First-principles data

Crystal, Case, Theory, Remark, Result
an N dangling bond (backed by two Si and one Ga) near the interface of Si3N4 on the polar faces of Al0.25Ga0.75N, "1.3 Å into the amorphous Si3N4 from interface 1, the metal face, (0001), of Al0.25Ga0.75N against Si3N4", hybrid DFT (HSE06), one site in one model; the carrier is trapped on other atoms nearby; involves a charge at which the stack's own anions bond to each other; this method missed its lab check, "+1/0 CTL relative to the Al0.25Ga0.75N VBM 1.20 eV; trap level (+1/0) below E_C of Al0.25Ga0.75N 2.52 eV; E_t − E_v (+1/0), a-Si3N4 0.52 eV; depth of the (+1/0) defect level below the conduction band edge of amorphous Si3N4 3.92 eV"
N vacancy near the interface of SiO2 on polar Al0.25Ga0.75N surfaces, "3.9 Å into the Al0.25Ga0.75N from interface 1, the metal face, (0001), of Al0.25Ga0.75N against SiO2, at a site bonded to 2 Al + 2 Ga", hybrid DFT (HSE06), one site in one model; a metastable level; includes a wider rearrangement of the stack; this method missed its lab check, "+2/+1 CTL relative to the Al0.25Ga0.75N VBM 0.56 eV; trap level (+2/+1) below E_C of Al0.25Ga0.75N 3.15 eV; E_t − E_v (+2/+1), a-SiO2 1.49 eV; depth of the (+2/+1) defect level below the conduction band edge of amorphous SiO2 5.98 eV"